Cl6Re (No. 148) (ε_[0001] = -1%, uniaxial) was studied in rev-vdW-DF2, where its net magnetic moment equals 0.14 μB per atom.